When a surface Si atom (bonded to 3 Co and 3 Si, and to F of the adsorbate; level with the adsorbate-free surface's top heavy atom) beside reacted SiF4 (split into F3Si (on Co) and F (on Si)) on bare CoSi2(111), ending in a Si-Co-Si trilayer (coverage 0.91 per nm²) is calculated with r2SCAN+rVV10 (remark: other products may be lower), the shortest Si-Co bond distance is 2.27 angstrom, the longest Si–Co bond is 2.32 angstrom, the shortest Si–Si bond length is 2.57 angstrom, the longest Si–Si bond length is 2.61 angstrom and the interatomic distance of the Si-F bond (substrate to adsorbate) is 1.61 angstrom.